Computed values

1. potassium triselenide (K2Se3) (Cmc21): r²SCAN+rVV10 u_rms(K) along a at 298 K 0.164 Å, u_rms(K) along b at 298 K 0.146 Å, rms thermal displacement of K atoms parallel to c at 298 K 0.157 Å, u_rms(Se) along a at 298 K 0.130 Å, u_rms(Se) along b at 298 K 0.145 Å, rms thermal displacement of Se atoms parallel to c at 298 K 0.144 Å
2. CaTi5O11 (Pnma): r²SCAN u_rms(O) along a at 298 K 0.079 Å, u_rms(O) along b at 298 K 0.088 Å, rms thermal displacement of O atoms parallel to c at 298 K 0.088 Å
3. Ca3GaP3 (Cmce): r²SCAN u_rms(P) along a at 298 K 0.094 Å, u_rms(P) along b at 298 K 0.102 Å, rms thermal displacement of P atoms parallel to c at 298 K 0.093 Å
4. AgHg2GaS4 (I-42m): r²SCAN rms thermal displacement of Ag atoms parallel to c at 298 K 0.188 Å, root-mean-square displacement of silver perpendicular to the c axis at 298 K 0.184 Å, rms thermal displacement of Hg atoms parallel to c at 298 K 0.186 Å, root-mean-square displacement of mercury perpendicular to the c axis at 298 K 0.185 Å, rms thermal displacement of Ga atoms parallel to c at 298 K 0.108 Å, root-mean-square displacement of gallium perpendicular to the c axis at 298 K 0.114 Å
5. Hf3Ni2Si3 (Cmcm): r²SCAN u_rms(Si) along a at 298 K 0.062 Å, u_rms(Si) along b at 298 K 0.073 Å, rms thermal displacement of Si atoms parallel to c at 298 K 0.063 Å
6. Ru3Al2B2 (Cmmm): r²SCAN u_rms(B) along a at 298 K 0.063 Å, u_rms(B) along b at 298 K 0.074 Å, rms thermal displacement of B atoms parallel to c at 298 K 0.077 Å
7. gadolinium pyrosilicate (Gd2Si2O7) (P-1): r²SCAN u_rms(Gd) along a at 298 K 0.076 Å, u_rms(Gd) along b at 298 K 0.076 Å, rms thermal displacement of Gd atoms parallel to c at 298 K 0.073 Å, u_rms(Si) along a at 298 K 0.064 Å, u_rms(Si) along b at 298 K 0.064 Å, rms thermal displacement of Si atoms parallel to c at 298 K 0.068 Å
8. KCaUCl6 (P-31c): r²SCAN+U rms thermal displacement of K atoms parallel to c at 298 K 0.179 Å, root-mean-square displacement of potassium perpendicular to the c axis at 298 K 0.193 Å, rms thermal displacement of Ca atoms parallel to c at 298 K 0.205 Å, root-mean-square displacement of calcium perpendicular to the c axis at 298 K 0.154 Å, rms thermal displacement of U atoms parallel to c at 298 K 0.201 Å, root-mean-square displacement of uranium perpendicular to the c axis at 298 K 0.150 Å
9. ThTa2O7 (C2/m): r²SCAN u_rms(O) along a at 298 K 0.082 Å, u_rms(O) along b at 298 K 0.109 Å, rms thermal displacement of O atoms parallel to c at 298 K 0.086 Å
10. nickel niobate (NiNb2O6) (Pbcn): r²SCAN+U u_rms(O) along a at 298 K 0.076 Å, u_rms(O) along b at 298 K 0.077 Å, rms thermal displacement of O atoms parallel to c at 298 K 0.073 Å
11. SnGeO3 (C2/c): r²SCAN u_rms(O) along a at 298 K 0.117 Å, u_rms(O) along b at 298 K 0.120 Å, rms thermal displacement of O atoms parallel to c at 298 K 0.103 Å
12. LaScTeO6 (P-31c): r²SCAN rms thermal displacement of La atoms parallel to c at 298 K 0.068 Å, root-mean-square displacement of lanthanum perpendicular to the c axis at 298 K 0.087 Å, rms thermal displacement of Sc atoms parallel to c at 298 K 0.093 Å, root-mean-square displacement of scandium perpendicular to the c axis at 298 K 0.066 Å, rms thermal displacement of Te atoms parallel to c at 298 K 0.069 Å, root-mean-square displacement of tellurium perpendicular to the c axis at 298 K 0.060 Å
13. Cu3AsSeS3 (Cm): r²SCAN u_rms(Cu) along a at 298 K 0.120 Å, u_rms(Cu) along b at 298 K 0.125 Å, rms thermal displacement of Cu atoms parallel to c at 298 K 0.122 Å, u_rms(As) along a at 298 K 0.086 Å, u_rms(As) along b at 298 K 0.089 Å, rms thermal displacement of As atoms parallel to c at 298 K 0.087 Å
14. Bi2NiO6 (Pnnm): r²SCAN+U u_rms(Bi) along a at 298 K 0.069 Å, u_rms(Bi) along b at 298 K 0.057 Å, rms thermal displacement of Bi atoms parallel to c at 298 K 0.063 Å, u_rms(Ni) along a at 298 K 0.084 Å, u_rms(Ni) along b at 298 K 0.058 Å, rms thermal displacement of Ni atoms parallel to c at 298 K 0.069 Å
15. Ba7Cl2F12 (P-6): r²SCAN rms thermal displacement of Ba atoms parallel to c at 298 K 0.097 Å, root-mean-square displacement of barium perpendicular to the c axis at 298 K 0.094 Å, rms thermal displacement of Cl atoms parallel to c at 298 K 0.115 Å, root-mean-square displacement of chlorine perpendicular to the c axis at 298 K 0.123 Å, rms thermal displacement of F atoms parallel to c at 298 K 0.122 Å, root-mean-square displacement of fluorine perpendicular to the c axis at 298 K 0.121 Å
16. Sr3Mn2FeO9 (P-3m1): r²SCAN+U rms thermal displacement of O atoms parallel to c at 298 K 0.083 Å, root-mean-square displacement of oxygen perpendicular to the c axis at 298 K 0.083 Å